| Crystal | Symmetry | System | Theory | Result |
|---|---|---|---|---|
| barium strontium chromium oxide (BaSrCr4O8) | P-31m, trigonal | - | r2SCAN | density of states within about 0.4 eV of the Fermi level 0.377 states/eV per atom; spin polarisation near the Fermi level 99.98 %; largest spin moment on one atom 2.868 μB |
| Nb3VO10 | Pm | - | HISS | calculated smallest direct gap 4.188 eV; hole mass (harmonic mean over directions) 1.981 m_e |
| wurtzite-derived Mg2PN3 | - | +0.75% [001] uniaxial strain | PBEsol | median energy of the optical transitions 8.762 eV; energy relative to the unstrained cell 0.241 meV/atom; uniaxial stress, positive in tension 1.064 GPa |
| SnHg2STe2 | Imm2, orthorhombic | - | PET-MAD-S 1.6 (machine-learned potential) | formation energy -0.17 eV per atom |
| barium nickel tantalum oxide (Ba4NiTaO8) | Cmmm, orthorhombic | - | B3PW91 | net magnetic moment 0.07 μB per atom |
| NiGe2P3 | Cm, monoclinic | - | SCAN | volume 18.5 Å³ per atom |
| Co2PdPtFe8 intermetallic | C2/m, monoclinic | - | EAM (force field) | shear modulus (Hill average) 76.96 GPa; Young's modulus (Hill average) 203.8 GPa; Poisson's ratio (Hill average) 0.324; longitudinal speed of sound in a polycrystal 5.383 km/s; transverse speed of sound in a polycrystal 2.748 km/s; elastic Debye temperature 403.1 K |
| Mg2Ga2S5 | P-3m1 | +2% biaxial strain in the (0001) plane, other dimensions held | HSE06+D3 | mean distance to the nearest neighbour 2.354 Å; shortest distance from Mg to its first shell of neighbours 2.534 Å; longest distance from Mg to its first shell of neighbours 2.635 Å |